Relaxed structures from a DFT study of a free-standing (111) film of 5 cation layers cut from polar orthorhombic (Pca21) ZrO2; polar axis c, at -1.5% biaxial strain, bare

They can include metastable forms, forms that only their symmetry keeps from distorting, and reference structures, such as a clean host or a free molecule. Many lattices were held, and may come from another functional. Learned potentials proposed many of the starting structures, and made any amorphous part.

A film (40 O and 20 Zr atoms), relaxed in r2SCAN+rVV10:
60
Lattice="7.0673 0 0 3.518 6.2821 0 0 0 27.6" pbc="T T F"
O 5.098 3.726 6.992
O 8.632 3.726 6.992
O 3.354 0.278 7.154
O 6.887 0.278 7.154
Zr 5.105 5.631 7.828
Zr 8.639 5.631 7.828
Zr 3.361 2.58 7.918
Zr 6.895 2.58 7.918
O 1.588 1.655 8.512
O 5.121 1.655 8.512
O 3.337 4.456 8.756
O 6.871 4.455 8.756
O 5.106 5.84 9.934
O 8.64 5.84 9.934
O 3.356 2.351 10.164
O 6.889 2.351 10.164
Zr 1.59 1.448 10.797
Zr 5.123 1.448 10.797
Zr 3.351 4.626 10.829
Zr 6.885 4.626 10.829
O 5.118 3.733 11.439
O 8.651 3.733 11.439
O 3.357 0.239 11.696
O 6.891 0.239 11.696
O 1.59 1.643 12.91
O 5.123 1.643 12.91
O 3.351 4.407 13.184
O 6.885 4.407 13.184
Zr 3.364 0.412 13.797
Zr 6.898 0.412 13.797
Zr 5.118 3.522 13.803
Zr 8.652 3.522 13.803
O 5.115 5.808 14.416
O 8.648 5.808 14.416
O 3.357 2.29 14.691
O 6.891 2.29 14.691
O 5.124 3.694 15.905
O 8.657 3.694 15.905
O 3.363 0.2 16.161
O 6.896 0.2 16.161
Zr 3.357 2.486 16.803
Zr 6.891 2.486 16.803
Zr 5.113 5.59 16.77
Zr 8.647 5.59 16.77
O 1.59 1.582 17.436
O 5.124 1.582 17.436
O 3.36 4.375 17.666
O 6.893 4.375 17.666
O 5.129 5.76 18.844
O 8.662 5.76 18.844
O 3.357 2.277 19.088
O 6.891 2.277 19.088
Zr 1.58 1.353 19.682
Zr 5.113 1.353 19.682
Zr 3.361 4.584 19.772
Zr 6.894 4.584 19.772
O 5.126 3.655 20.446
O 8.66 3.655 20.446
O 3.386 0.207 20.608
O 6.919 0.207 20.608
